Computed values

AgAlSe2 (space group R-3m, #166) by r2SCAN -> electron effective mass 0.18 mₑ
Ba5PdSe4 (space group I4/mmm, #139) by r2SCAN+rVV10 -> electron effective mass 0.25 mₑ
Cs2RuTe3O12 (space group R-3m, #166) by r2SCAN -> electron effective mass 4.40 mₑ
Na3Y2InO6 (space group C2/m, #12) by r2SCAN -> electron effective mass 0.44 mₑ
CoTiV4O12 (space group C2, #5) by r2SCAN+U -> electron effective mass 3.40 mₑ
C10H7Cu3I2N2S (space group C2/m) by r2SCAN+rVV10 -> electron effective mass 4.00 mₑ
Ca3YbN2I2 (space group P3m1) by r2SCAN -> electron effective mass 0.79 mₑ
β-GaSe by r2SCAN+rVV10 -> electron effective mass 0.33 mₑ [measured: electron mass 1.6 m_e (hexagonal, along c)]